Calculated properties

P21/c-phase ZrO2 doped with tin (3.12% of cations) and containing uncompensated oxygen vacancies (1.56% of oxygen sites), zero external stress, random alloy modelled by one Zr31SnO63 SQS
functional: LDA
remark: not checked against measurements
mean static dielectric constant at fixed strain: 20.3
average high-frequency dielectric constant ε∞: 5.44
lowest principal static κ at fixed strain: 16.8
intermediate principal component of the static permittivity tensor (clamped): 21.2
highest principal component of the static clamped-strain permittivity: 23.0

tetragonal (P42/nmc) ZrO2 with Sc on 6.25% of the cation sites and compensating vacancies on 1.56% of the O sites, clamped to the polar phase's (001) plane at +1% biaxial strain, in its own lowest orientation, one quasi-random Zr30Sc2O63 cell
functional: LDA
remark: the same calculation in r2SCAN+rVV10 missed its lab check; functionals disagree widely
mean static dielectric constant at fixed strain: 52.1
static relative permittivity perpendicular to the film plane, strain held fixed, 4-fold axis lying in the plane: 63.3
lowest principal static κ at fixed strain: 20.2
intermediate principal component of the static permittivity tensor (clamped): 62.1
highest principal component of the static clamped-strain permittivity: 73.9

polar orthorhombic (Pca21) HfO2 with Y on 6.25% of the cation sites and compensating vacancies on 1.56% of the O sites, (001) film, biaxial strain ε = +1%, one quasi-random cation arrangement in a Hf30Y2O63 cell
functional: LDA
remark: not checked against measurements
mean static dielectric constant at fixed strain: 22.0
through-thickness static dielectric constant at fixed strain: 22.2
average high-frequency dielectric constant ε∞: 5.08
static dielectric constant along the long a axis at fixed strain: 19.6
constant-strain static dielectric constant, b-axis component: 24.2
static dielectric constant parallel to the polarization axis c at constant strain: 22.2

O-deficient, Gd-doped monoclinic ZrO2 (P21/c), 12.5% of cation sites holding Gd and 3.12% of O sites empty for charge neutrality, film constrained in plane to the (001) net of the polar phase, biaxially strained by -2%, own lowest-energy orientation, alloy modeled by one Zr28Gd4O62 SQS
functional: PBEsol
remark: not checked against measurements
mean static dielectric constant at fixed strain: 19.5
static ε^S33 in the film frame, long axis along the normal and twofold axis in the plane: 17.2
average high-frequency dielectric constant ε∞: 5.18
lowest principal static κ at fixed strain: 17.0
intermediate principal component of the static permittivity tensor (clamped): 20.2
highest principal component of the static clamped-strain permittivity: 21.4

tetragonal (P42/nmc) ZrO2 doped with 6.25 at.% Si (cation basis), film constrained in plane to the (001) net of the polar phase, biaxially strained by +2%, own lowest-energy orientation, alloy modeled by one Zr30Si2O64 SQS
functional: r2SCAN+rVV10
remark: this method missed its lab check; the tetragonal cell is distorted, and is tetragonal only on average
mean static dielectric constant at fixed strain: 26.4
static relative permittivity perpendicular to the film plane, strain held fixed, 4-fold axis lying in the plane: 30.5
lowest principal static κ at fixed strain: 19.0
intermediate principal component of the static permittivity tensor (clamped): 27.5
highest principal component of the static clamped-strain permittivity: 32.6

monoclinic (P21/c) ZrO2 with Ti on 6.25% of the cation sites, clamped to the polar phase's (111) plane at +1% biaxial strain, in its own lowest orientation, one quasi-random Zr30Ti2O64 cell
functional: LDA
remark: not checked against measurements
mean static dielectric constant at fixed strain: 22.1
static εzz at fixed strain, z along the film normal, the long axis at about 55° and the twofold axis at about 55° to z, and z within the obtuse angle: 23.4
average high-frequency dielectric constant ε∞: 5.64
lowest principal static κ at fixed strain: 18.9
intermediate principal component of the static permittivity tensor (clamped): 22.9
highest principal component of the static clamped-strain permittivity: 24.6

monoclinic (P21/c) HfO2 with La on 12.5% of the cation sites and compensating vacancies on 3.12% of the O sites, with the dopants clustered on neighbouring sites, σ = 0, Hf28La4O62 supercell
functional: PBEsol
mean static dielectric constant at fixed strain: 21.6
lowest principal static κ at fixed strain: 18.3
intermediate principal component of the static permittivity tensor (clamped): 21.8
highest principal component of the static clamped-strain permittivity: 24.6

Gd,Ce-codoped m-HfO2 (P21/c), 6.25% Gd and 3.12% Ce per cation site, compensating V_O on 1.56% of O sites, zero external stress, random alloy modelled by one Hf29Gd2CeO63 SQS
functional: PBEsol
mean static dielectric constant at fixed strain: 19.0
lowest principal static κ at fixed strain: 16.1
intermediate principal component of the static permittivity tensor (clamped): 19.7
highest principal component of the static clamped-strain permittivity: 21.3